C14H32I4P2Se2 [P-1] by r²SCAN+rVV10 → hull distance 30 meV per atom, E_coh per atom 3.91 eV/atom, ρ 2.44 g cm⁻³, E_form (SOC) -0.190 eV/atom
ZnGaAl3 [P21/m] by r2SCAN → average Bader volume of Zn 18.0 Å³, average Bader volume of Ga 20.1 Å³, average Bader volume of Al 14.6 Å³
Ge3F8 [P21/c] by r²SCAN+rVV10 → electron m* at 28° relative to the a–b plane normal 0.60 m_0, electron effective mass me* along the b direction 1.1 m_0, electron effective mass along a direction 28° from [100] 2.3 m_0
Mg3Zn9Ga2 [Immm] by r2SCAN → unscreened plasma frequency 6.82 eV, √⟨v_F²⟩ 10.7 ×10⁵ m/s, resistivity–mean free path product (ρλ) 11.9 ×10⁻¹⁶ Ω m², lowest plasma frequency ωp 6.13 eV, largest principal value of ωp 7.55 eV, product of bulk resistivity and mean free path (ρ0λ) along the optimal axis 9.76 ×10⁻¹⁶ Ω m²